Calculated properties

amorphous multicomponent oxide with In, Ga and Zn cations in a mole ratio of 2:1:2, 28 In atoms, defect-free, quenched sample 1 by r²SCAN (remark: not checked against measurements; a learned potential made the glass) -> σ of the initial-state In 1s CLS over atoms 0.23 eV, initial-state min(EB) − ⟨EB⟩ for In 1s -0.51 eV, maximum initial-state In 1s CLS (site BE minus the atoms' mean BE) 0.51 eV
I atom transfer from adsorbed SiBrI3 to the Si-terminated TaSi2(10-12) surface, leaving SiBrI2* by harmonic transition-state theory on RPBE//rev-vdW-DF2 -> log10 γ at 300 °C, γ = reaction probability per gas-surface collision -10.1
a-HfO2 with an OH site density of 6.7 sites/nm², reaction C4H10O3P* + H2O → BuPO3H2 + OH* at a full inhibitor layer of butylphosphonic acid (bound by BuPO3H2 + OH* → PC4H10O3* + H2O; 3.3 per nm²), 1.19 nm² cell, gas at 10 Pa by transition-state theory on ωB97M-V//r2SCAN+rVV10 (remark: r2SCAN+rVV10 missed its lab check on layers' densities and losses; includes a rearrangement of the surface; one patch of a glass that a learned potential made; the loss may only thin the layer; the saddle may be that of another motion) -> log10 of the net rate per site in s⁻¹ at 150 °C, for this reaction in the absence of competing ones -18.1, log10 of the net rate per site in s⁻¹ at 250 °C, for this reaction in the absence of competing ones -12.9, log10 of the net rate per site in s⁻¹ at 350 °C, for this reaction in the absence of competing ones -9.3, log10 of the net rate per site in s⁻¹ at 450 °C, for this reaction in the absence of competing ones -6.7
Sr-doped polar orthorhombic HfO2 (Pca2₁) with Sr on 6.25% of cation sites, compensating vacancies on 3.12% of O sites, and the dopants filling adjacent cation planes normal to b in turn, stress-free, Hf30Sr2O62 cell by DFT-LDA -> mean strain-clamped static permittivity, electronic plus ionic 21.1, clamped static relative permittivity along a (long axis) 19.7, constant-strain static dielectric constant, b-axis component 21.8, polar-axis (c) static dielectric constant, strain-clamped 21.9
MoO2Br2* + SiI3* -> MoO2Br* + SiBrI3* on Si-terminated Mo3Si (110) by optB88-vdW//rev-vdW-DF2 (remark: this method puts whole depositions too far uphill) -> reaction energy at infinite separation of the adsorbed species 0.44 eV
wurtzite AlN with Zn on 16.7% of the cation sites and Zr on 16.7% of the cation sites, (0001) film at +1% biaxial strain, one quasi-random Al32Zn8Zr8N48 cell, single domain by GGA-PBEsol (remark: the same calculation in r2SCAN+rVV10 missed its lab check) -> out-of-plane d33,f of a substrate-clamped film 11.56 pm/V
amorphous InGaZnO4 of low density (5.53 g/cm³), O atom (bonded to 2 In, 1 Ga and 1 Zn; 3.96 Å from the defect) at interstitial H (charge -1; as a hydroxyl; nearest metals Ga at 2.4 Å, In at 2.6 Å, In at 2.7 Å, Ga at 2.7 Å and Ga at 2.9 Å) by r²SCAN (remark: not checked against measurements; a learned potential made the glass; metals trap two of the electrons, and in HSE06 such forms are almost never as stable as charge +1; without the cell's charged background, about 0.2 eV higher per unit of positive charge; with the core hole its sign may differ) -> O 1s binding energy shift in the initial-state approximation, relative to the O mean in the pristine film 0.23 eV, O 1s binding energy shift in the initial-state approximation, relative to the same atom without the defect -0.04 eV
isolated slab with 2 metal-atom layers built from bulk P42/nmc ZrO2 in the (110) orientation, indexed on a 3.6 × 3.6 × 5.2 Å cell, with 2 × (O replaced by 2 F) on each face per 26 Å² cell by HSE06 on r2SCAN+rVV10 geometries (remark: not checked against measurements; the film left that phase as it relaxed, and what it became depends on the search; the k-mesh can miss a band edge) -> ionisation potential averaged over the two faces 8.70 eV, electron affinity referenced to the mean vacuum level of the two surfaces 2.88 eV, computed bandgap energy (counting any surface states) 5.81 eV
Ir(111)-(2×2) with 0.25 ML of O in fcc sites, C atom (bonded to O and Co, and to Ir of the surface) of intact adsorbed CoCp(CO)2, coverage 0.98 per nm² by r2SCAN+rVV10 (remark: partly dissociated, with a bond stretched by over 18%; at best metastable, as a reacted form is lower; a bond of the surface opens) -> bond distance R(C–O) 1.17 Å, bond distance R(C–Co) 1.98 Å, C–Ir(surf) bond length 1.94 Å, height h above the top non-H atom of the adsorbate-free slab 0.9 Å
In in place of one Cu atom 1.8 Å below the Cu(100) surface by RPBE on rescaled rev-vdW-DF2 geometries (remark: the same calculation in rev-vdW-DF2 missed its lab check on pure metals) -> substitution energy of In for Cu (In referenced to gas-phase InH3 minus 3/2 H2, Cu to solid Cu) -1.23 eV, impurity segregation energy, E(this site) − E(same site type 5.4 Å deep) 0.14 eV
first intermediate in the aqueous cleavage of the Si-O bond of Si(OH)-O at a bridgehead of the cage Si(OSiH2O)3SiH (a cluster model of SiO2) by acid hydrolysis with H3O⁺, 3 further explicit waters, etchant at 1 mol/L, associative path; at this point: adduct by B3LYP-D4/C-PCM -> Si-O bond distance (bond to the leaving group) 1.654 Å
non-crystalline In-Ga oxide of metal composition In:Ga = 2:1, O atom (bonded to 2 In and 1 Ga; 3.44 Å from the defect) at interstitial H (charge +1; as a hydroxyl; nearest metals Ga at 2.4 Å, In at 2.4 Å, Ga at 2.6 Å, Ga at 2.6 Å and In at 2.8 Å) by r²SCAN (remark: such values missed their lab check; a learned potential made the glass; includes a lasting rearrangement of the glass) -> ¹⁷O C_Q 3.89 MHz, ηQ 0.67
the gas-phase dissociative electron attachment e⁻ + XeF → Xe + F⁻ by r2SCAN-D4//ωB97X-D3(BJ) (remark: not checked against measurements) -> 0 K thermochemical threshold energy -2.77 eV
amorphous multicomponent oxide with In, Ga and Zn cations in a mole ratio of 2:2:1, In atom (bonded to 6 O; 2.92 Å from the defect) at interstitial H (charge -1; as H on metal; nearest metals In at 1.8 Å, Ga at 2.7 Å, In at 2.9 Å, Ga at 3.3 Å and Ga at 3.7 Å) by r²SCAN (remark: not checked against measurements; a learned potential made the glass; usually not the lowest form at this charge; includes a lasting rearrangement of the glass; without the cell's charged background, about 0.2 eV higher per unit of positive charge; with the core hole its sign may differ) -> In 1s binding energy shift in the initial-state approximation, relative to the In mean in the pristine film 0.17 eV, In 1s binding energy shift in the initial-state approximation, relative to the same atom without the defect 0.06 eV
β-Si3N4(0001) with 6.0 NH2 and 6.0 NH per nm², reaction Hf-N-H* + BCl3 → Hf-N-BCl2* + HCl (next cycle's ligand exchange; following N-H* + HfCl4 → N-HfCl3* + HCl and then N-HfCl3* + NH3 → N-HfCl2(NH2)* + HCl and then N-HfCl2(NH2)* + NH3 → N-HfCl(NH2)2* + HCl and then N-HfCl(NH2)2* + NH3 → N-Hf(NH2)3* + HCl; the grafted Hf is bonded to one N and two NH2 of the surface), 1.50 nm² cell by HSE06-D3(BJ)//r2SCAN+rVV10 (remark: not checked against measurements) -> adsorption energy before reaction (negative if bound) -2.54 eV, reaction energy ΔE, separated reactants → separated products -1.79 eV, E(adsorbed products) − E(separated reactants), before desorption -2.36 eV, product desorption energy 0.56 eV
(100) germanium with a 2×1 dimer reconstruction and every dimer atom singly H-terminated, etch step (*Ge)2(*GeH)GeF + HF(g) → (*Ge)2GeF2 + *GeH2 (HF breaking the Ge-Ge dimer bond), 1.28 nm² cell by transition-state theory on HSE06-D3(BJ)//r2SCAN+rVV10 with a ωB97M-V cluster correction (remark: r2SCAN+rVV10 missed its lab check on barriers) -> base-10 logarithm of the reaction rate in s⁻¹ per unoccupied site, starting from the gaseous reactant at 1 Torr and 25 °C -15.3, base-10 logarithm of the reaction rate in s⁻¹ per unoccupied site, starting from the gaseous reactant at 1 Torr and 250 °C -7.3, base-10 logarithm of the reaction rate in s⁻¹ per unoccupied site, starting from the gaseous reactant at 1 Torr and 600 °C -2.9, log10 of the rate constant in s⁻¹ for reaction from the adsorbed state at 25 °C -12.5, log10 of the rate constant in s⁻¹ for reaction from the adsorbed state at 250 °C -1.7, log10 of the rate constant in s⁻¹ for reaction from the adsorbed state at 600 °C 4.1
polar orthorhombic ZrO2 whose cation sites are 6.25% Y and 3.12% Si, with 1.56% of the O sites vacant to compensate, stress-free, one quasi-random Zr29Y2SiO63 cell, single domain, axis 1 the long one and 3 along the polarization as counted from fluorite by r2SCAN+rVV10 -> C33 (clamped-ion) 426 GPa
amorphous-state GaF3, reaction Ga* + F* + Sn(acac)2(g) → Ga(acac)* + SnF(acac)(g) at a top Ga atom (originally bonded to 5 F), 1.39 nm² cell by r2SCAN+rVV10 (remark: not checked against measurements; one site of one small amorphous model) -> reaction energy for uptake of the ligand -1.20 eV
reaction AlCpI2* → AlCpI* + I* on Al-terminated γ-TiAl(110) by harmonic transition-state theory on rev-vdW-DF2 (remark: this method missed its lab check on barriers; the barrier may be too low, as DFT didn't follow the whole path) -> lg(k_fwd/s⁻¹) at 200 °C 4.7, lg(k_fwd/s⁻¹) at 300 °C 6.2, lg(k_fwd/s⁻¹) at 400 °C 7.2, log₁₀(k_−1/s⁻¹), reverse step, per site with θ = 1 for each reacting adsorbate, T = 300 °C 3.6, log10 γ at 300 °C, γ = reaction probability per gas-surface collision 0.0
cleavage of the PH2–H bond in gas-phase PH3 by B2GP-PLYP-D3(BJ)//ωB97X-D3(BJ) (remark: not checked against measurements) -> 0 K bond dissociation energy 3.38 eV
amorphous multicomponent oxide with In, Ga and Zn cations in a mole ratio of 1:2:1, In atom (bonded to 5 O at 2.06 to 2.23 Å), defect-free, quenched sample 1 by HSE06 on r2SCAN geometries (remark: such values missed their lab check, which had only other elements; a learned potential made the glass) -> ¹¹⁵In C_Q -220 MHz
8-formula-unit SrTiO3 perovskite supercell with 4 Ca substituted for Sr, one quasi-random cell, (110) film at 0% biaxial strain, space group Pm, pseudocubic axes a ≤ b by GGA-PBEsol (remark: not checked against measurements; for one orientation of the dopants) -> unit-cell dimension a 3.830 Å, cell parameter along the b axis 3.901 Å, lattice parameter c 3.863 Å, volume per formula unit 57.71 Å³
Ruddlesden-Popper-type Sr2TiO4 with 1 K and 1 Ta substituting for Sr and Ti, respectively, per 4 formula units, lowest arrangement found, stress-free, space group Pmm2 by r2SCAN+rVV10 (remark: not checked against measurements) -> mean bond distance around Ta 1.972 Å, shortest bond distance involving tantalum 1.954 Å, effective number of nearest neighbors around Ta 5.9, maximum deviation of tantalum from its ideal crystallographic position 0.04 Å, maximum deviation of oxygen from its ideal crystallographic position 0.08 Å
conversion of [TiO(OH)4]²⁻ and C4H6O6 to [Ti(C4H3O6)(OH)3(H2O)]²⁻ and H2O in the aqueous phase, ligand, in any protonation state: L-tartrate by PBE0-D3(BJ)/SMD//B3LYP-D4 with 12 explicit outer waters (remark: not checked against measurements, and ωB97M-V/SMD's mean absolute error on binding constants is 1.8 log units) -> logarithmic equilibrium constant log K at 25 °C 18.6